At the r2SCAN+rVV10 level, rhombohedral Ba5C12CaN12O12 [R32, No. 155] shows an E_form of -1.42 eV atom⁻¹.